Calculated properties

With r2SCAN+rVV10, we obtain for Fe7Ge(131) (space group C2/m) a workfunction of 3.92 eV.
Calculations on BaCoRuH6 (space group Cc) with r2SCANh yield a calculated band-gap energy of 2.13 eV.
With r2SCAN, we obtain for the (110) surface of Y6FeNi (space group P21/m) a workfunction of 3.33 eV.
With r2SCAN+rVV10, we obtain for PtSb2S4 (space group C2/m) a V/N of 25.1 Å3/atom.
Calculations on La3Y2Si5 (space group C2/m) with r2SCAN yield an E_f of -0.84 eV atom⁻¹.
Calculations on Co3C2 (space group P-3m1) with r2SCAN yield a total magnetic moment per atom of 1.07 μB per atom.
With r2SCAN+rVV10, we obtain for Y2Pt2Te5 (space group P21/m) a crystal density of 7.44 g cm⁻³, a formation energy ΔEcp relative to the most competing phases of 76 meV atom⁻¹, an E_coh of 4.75 eV atom⁻¹ and a total density of states (TDOS) at EF of 0.25 per eV per atom.
Calculations on Ti2SnO4 (space group Pmma) with r2SCAN+U+rVV10 (remark: the magnetic order is undecided) yield a total magnetic moment per atom of 0.01 μB per atom.
With r2SCAN+rVV10, we obtain for AuInMoS4 (space group P2) a crystal density of 5.57 g cm⁻³, a formation energy ΔEcp relative to the most competing phases of 61 meV atom⁻¹ and an E_coh of 4.19 eV atom⁻¹.
Calculations on SbAs (space group R-3m) with r2SCAN+rVV10 yield a V/N of 26.1 Å3/atom.
Calculations on Sr5CoP4 (space group P-4m2) with r2SCAN yield a crystal density of 3.75 g cm⁻³, a formation energy ΔEcp relative to the most competing phases of 183 meV atom⁻¹ and an E_coh of 3.70 eV atom⁻¹.
With HSE06, we obtain for La5AsP3 (space group Cm) a calculated band-gap energy of 0.00 eV.
Calculations on IrPtSnSiSb (space group Pc) (no spin) with r2SCAN+rVV10 yield an E_f of -0.55 eV atom⁻¹.
Calculations on Heusler Fe2TiAl with PBEsol yield a crystal density of 6.49 g cm⁻³, a formation energy ΔEcp relative to the most competing phases of -43 meV atom⁻¹ and a total density of states (TDOS) at EF of 0.87 per eV per atom.
Calculations on PtAlCrSe4 (space group P3m1) with r2SCAN+rVV10 yield an E_f of -0.70 eV atom⁻¹.
Calculations on TeSeO6 (space group R-3) with r2SCAN+rVV10 yield a shear modulus of elasticity of 134 GPa and a Young's modulus of 304 GPa.
With r2SCAN, we obtain for SrCoSb2S5 (space group P21/c) a V/N of 24.8 Å3/atom.
Calculations on ScSbSe2 (space group Pm) with r2SCAN+rVV10 yield an E_f of -1.23 eV atom⁻¹.
Calculations on Y2MnTe4 (space group R-3m) with r2SCAN+rVV10 (remark: the magnetic order is undecided) yield a maximum local magnetic moment of 4.53 μB, a net magnetization of 0.26 T and a FM stabilisation energy against the most favourable competing order of -0.1 meV per magnetic atom.
Calculations on Ni3OsO6 (space group R3) with r2SCAN+U yield a V/N of 10.1 Å3/atom.
Calculations on TiSiOF6 (space group P-1) with r2SCAN+rVV10 yield a calculated band-gap energy of 3.75 eV.
With r2SCAN+rVV10, we obtain for ordered Hg0.5Zn0.5Se (space group R3m) a V/N of 25.5 Å3/atom.
Calculations on BaZnSnSe4 (space group Fdd2) with r2SCAN yield a crystal density of 4.93 g cm⁻³, a formation energy ΔEcp relative to the most competing phases of -18 meV atom⁻¹ and an E_coh of 3.57 eV atom⁻¹. As measured, BaZnSnSe4 (orthorhombic) has a density of 5.081 g/cm³ (calculated from X-ray cell).
With r2SCAN, we obtain for NaSrP (space group Pnma) a V/N of 25.4 Å3/atom.